Computed values

Within SevenNet-l3i5+D3(BJ) (machine-learned potential), zinc-blende AlSb (-3% isotropic strain within the (001) plane) is found to have an energy difference ΔE with respect to the unstrained lattice of 8.093 meV per atom and a mean in-plane stress σ_∥ (positive = tensile) of -1.486 GPa.

TiNbSi4 (Pmma) (-4.5% biaxial strain in the (001) plane) was studied in PET-OMat-S (machine-learned potential), where its energy difference ΔE with respect to the unstrained lattice equals 65.93 meV per atom and its mean in-plane stress σ_∥ (positive = tensile) equals -16.91 GPa.

Cu3Al5 (Pm, No. 6) ((001)-plane biaxial strain: -3.6%, cell clamped out of plane) was studied in EAM (force field), where its energy difference ΔE with respect to the unstrained lattice equals 48.02 meV per atom and its mean in-plane stress σ_∥ (positive = tensile) equals -17.19 GPa.

Within PET-OMAD-S (machine-learned potential), Ti4MoN5 (R-3m, No. 166) (-3% axial strain in the [0001] direction) is found to have an energy difference ΔE with respect to the unstrained lattice of 6.284 meV per atom and an applied uniaxial stress (σ > 0 for tension) of -7.068 GPa.

Within DFT (PBE), LiCo6P4 (P-6m2, No. 187) (-2% isotropic strain within the (11-20) plane) (remark: doubtful) is found to have an energy difference ΔE with respect to the unstrained lattice of 10.84 meV per atom.

Within DFT (r2SCAN), Ge2SeTe (Cm, No. 8) (+3.6% shear deformation between [100] and [010]) (remark: doubtful: a label or description may not fit the structure that was computed) is found to have an energy difference ΔE with respect to the unstrained lattice of 1.651 meV per atom and a shearing stress (τ) of 0.553 GPa.

Within DFT (PBEsol), KBiRu2O6 (Imm2, No. 44) (-4.5% strain along [001], no Poisson relaxation) (remark: doubtful) is found to have an energy difference ΔE with respect to the unstrained lattice of 21.75 meV per atom and an applied uniaxial stress (σ > 0 for tension) of -13.18 GPa.

Within SCAN, Mg4SSeTe2 (P-42m, No. 111) (-0.5% isotropic strain within the (001) plane) is found to have an energy difference ΔE with respect to the unstrained lattice of 0.218 meV per atom and a mean in-plane stress σ_∥ (positive = tensile) of -0.225 GPa.